Computed values

r2SCAN gives In₂AlO₄ [C2/m] a net spin moment of 0.00 μB/atom.

r2SCAN gives the Na₆Li₅Cu₃SnTe₉(100) surface [C222₁] an E_vac − E_VBM of 3.40 eV.

r2SCAN gives the A15 Nb₃Ga(221) surface [Pm3̄n] an E_surf of 2.12 J/m².

r2SCAN gives zinc-blende aluminum nitride a shear modulus of 132 GPa and an elastic modulus (E) of 328 GPa. Experiment gives AlN (P63mc) a shear modulus of 130 GPa and a Young's modulus of 345 GPa (bulk value).

r2SCAN gives the TiNbFe₄Sn₂(211) surface [P4/mmm] an E_surf of 1.88 J/m².

r2SCAN+U predicts that Ti₃V₁₀O₁₆ [R3̄m] has a magnetisation with non-collinear order allowed of 0.00 T and a net moment per magnetic atom from an unconstrained noncollinear calculation of 0.00 μB.

r2SCAN gives Y4Ge [I4/mmm] a formation enthalpy of -0.20 eV/atom.

r2SCAN+rVV10 gives Ni₂Cu₃Bi₃ [P3] a ρ_calc of 9.77 g/cm3, a ΔE vs. competing phases of 45 meV atom⁻¹, a cohesive energy of the solid of 3.69 eV/atom and a Fermi-level density of states of 0.51 per eV per atom.

r2SCAN gives MnAl₃Ge [P1̄] (non-spin-polarized) a volume of 14.7 Å^3/atom.

r2SCAN gives Cu₂AgIn₃ [Pmma] a formation enthalpy of -0.03 eV/atom.

r2SCAN+rVV10 predicts that ordered Hg₀.₄Cd₀.₆Se [C2] has a formation enthalpy of -0.50 eV/atom.

r2SCAN gives Zn₃GeO₅ [P2] a ρ_calc of 6.24 g/cm3, a ΔE vs. competing phases of 60 meV atom⁻¹ and a cohesive energy of the solid of 4.17 eV/atom.